Simulation summary

Ca2Zn3Ga4Sn (space group P-4m2), neutral Sn-on-Ca antisite, 30-atom cell, from the pure elements by BLYP (remark: doubtful: it includes the strain energy of another functional's geometry) → E_form 2.7 eV
C2 Hf4 N3 Nb1 (space group Cm), H substitutional on C (site 1 of 2), 1 out of 6 by DFT (r2SCAN) → N(E) within ~0.4 eV of E_F 0.289 states/eV per atom
AgCu5Zn4 (space group P4/mmm), (110) surface, 8.3 Å film by DFT (r2SCAN) (remark: doubtful: the cells may differ in a second way, such as a distortion that only some of them made, so their differences needn't come from the stated change) → vacuum work function 4.5 eV
BaSiO3 (space group P212121), Se substituting for O (site 2 of 3), 1 in 24 by r²SCAN+D3(BJ) → energy of substitution 3.7 eV
Rb2CaBr4 (space group C2/m), (001) surface, 8.1 Å film by PET-MAD-S 1.6 (machine-learned potential) → surface energy γ 0.2 J m⁻²
SiSbTe3 (space group R-3) by optPBE-vdW → bulk modulus K 20 GPa
hexagonal Pd₂Ge by vdW-DF2 → enthalpy of formation -0.3 eV per atom
(10-11)-oriented Bi2 Ca1 Sn2 surface (space group R-3m), film 3.9 angstroms in thickness by SOGGA → vacuum work function 4.2 eV